Calculated properties

According to HSE06 (partly with r2SCAN force constants) + T-matrix, a strontium-on-aluminum substitution (Sr$_{Al}$) in aluminum nitride (AlN) (charge -1) (remark: not checked against measurements; the defect's scattering is probably a little low; a weak resonance can come from the cell's size) has a resonant frequency of phonon–defect scattering of 3.2 THz.
According to HSE06 (partly with r2SCAN force constants) + T-matrix, a phosphorus-on-carbon substitution (P$_{C}$) in 4H-silicon carbide (4H polytype, quasi-cubic (k) C site, charge +1) (remark: not checked against measurements; the defect's scattering is probably a little low; a weak resonance can come from the cell's size) has a resonant frequency of phonon–defect scattering of 7.2 THz.
According to r2SCAN + T-matrix, substitutional tungsten (W$_{C}$) in cubic diamond (carbon) (neutral, 2 unpaired electrons) (remark: not checked against measurements; leaves out scattering by the defect's spin or reorientation) has a resonant frequency of phonon–defect scattering of 4.4 THz.
At the PBEsol (partly with r2SCAN force constants) + T-matrix level, a fluorine-on-arsenic substitution (F$_{As}$) in gallium arsenide (GaAs) (neutral, F relaxed off the site, like an interstitial beside a vacancy) (remark: not checked against measurements) shows a resonant frequency of phonon–defect scattering of 3.4 THz.
According to r2SCAN + T-matrix, zinc in an interstitial position (Zn$_{i}$) in zinc-blende GeSi (ordered model, neutral) (remark: not checked against measurements; the real, disordered material conducts heat much less well) has a resonant frequency of phonon–defect scattering of 2.2 THz.
At the HSE06 (partly with r2SCAN force constants) + T-matrix level, a cadmium-on-gallium substitution (Cd$_{Ga}$) in gallium nitride (GaN) (charge -1) (remark: not checked against measurements; the defect's scattering is probably a little low; a weak resonance can come from the cell's size) shows a resonant frequency of phonon–defect scattering of 3.3 THz.
At the PBEsol (partly with r2SCAN force constants) + T-matrix level, copper in an interstitial position (Cu$_{i}$) in indium phosphide (InP) (charge +1) (remark: not checked against measurements; the defect's scattering is probably a little low; a weak resonance can come from the cell's size; rough, as an atom is too loosely held to be harmonic) shows a resonant frequency of phonon–defect scattering of 0.83 THz.
According to HSE06 (partly with r2SCAN force constants) + T-matrix, a gallium-on-aluminum substitution (Ga$_{Al}$) in α-alumina (neutral) (remark: not checked against measurements) has a resonant frequency of phonon–defect scattering of 5.7 THz.
According to r2SCAN + T-matrix, a sodium-on-boron substitution (Na$_{B}$) in zinc-blende boron nitride (charge -2) (remark: not checked against measurements; the defect's scattering is probably a little low; a weak resonance can come from the cell's size) has a resonant frequency of phonon–defect scattering of 7.7 THz.
At the HSE06 (partly with r2SCAN force constants) + T-matrix level, an indium-on-boron substitution (In$_{B}$) in c-boron arsenide (neutral) (remark: not checked against measurements; from a small supercell, whose images affect the defect strongly) shows a resonant frequency of phonon–defect scattering of 2.8 THz.
According to PBEsol (partly with r2SCAN force constants) + T-matrix, a boron-on-aluminum substitution (B$_{Al}$) in aluminum arsenide (AlAs) (neutral) (remark: not checked against measurements) has a resonant frequency of phonon–defect scattering of 4.1 THz.
At the HSE06 (partly with r2SCAN force constants) + T-matrix level, hydrogen in an interstitial position (H$_{i}$) in gallium phosphide (GaP) (charge +1) (remark: not checked against measurements; the defect's scattering is probably a little low; a weak resonance can come from the cell's size; rough, as an atom is too loosely held to be harmonic) shows a resonant frequency of phonon–defect scattering of 1.9 THz.
According to PBEsol (partly with r2SCAN force constants) + T-matrix, a phosphorus-on-nitrogen substitution (P$_{N}$) in indium nitride (InN) (neutral) (remark: not checked against measurements; the host's gap nearly or wholly closes in this functional) has a resonant frequency of phonon–defect scattering of 2.1 THz.
At the PBEsol (partly with r2SCAN force constants) + T-matrix level, gold in an interstitial position (Au$_{i}$) in silicon (Si) (charge +1) (remark: not checked against measurements; from a small supercell, whose images affect the defect strongly; rough, as an atom is too loosely held to be harmonic) shows a resonant frequency of phonon–defect scattering of 0.40 THz.
At the r2SCAN + T-matrix level, a silicon-on-indium substitution (Si$_{In}$) in indium arsenide (InAs) (charge +1) (remark: not checked against measurements; the defect's scattering is probably a little low; a weak resonance can come from the cell's size; the host's gap nearly or wholly closes in this functional) shows a resonant frequency of phonon–defect scattering of 2.5 THz.
At the PBEsol (partly with r2SCAN force constants) + T-matrix level, hydrogen in an interstitial position (H$_{i}$) in zinc oxide (ZnO) (charge +1) (remark: not checked against measurements; the defect's scattering is probably a little low; a weak resonance can come from the cell's size; rough, as an atom is too loosely held to be harmonic) shows a resonant frequency of phonon–defect scattering of 1.5 THz.